According to r2SCAN ΔSCF on r2SCAN+rVV10 geometries, an O atom (bonded to C and Hf; O-C 1.42 Å, O-Hf 1.94 Å) of intact adsorbed Hf(OtBu)4 on amorphous Al2O3 surface at a coverage of 7.2 OH per nm² (θ = 0.45 nm⁻²) (remark: not checked against measurements; one small patch, and a learned potential made the glass; the surface is metastable, as it has a lower form; partly dissociated, with a bond stretched by over 18%; a bond of the surface opens) has a core-level O 1s binding-energy shift (relative to O bonded to C and Hf in gaseous Hf(OtBu)4) of -0.21 eV, an initial-state part of the O 1s shift (relative to O bonded to C and Hf in gaseous Hf(OtBu)4) of 0.47 eV and a final-state (screening) part of the O 1s shift (relative to O bonded to C and Hf in gaseous Hf(OtBu)4) of -0.68 eV.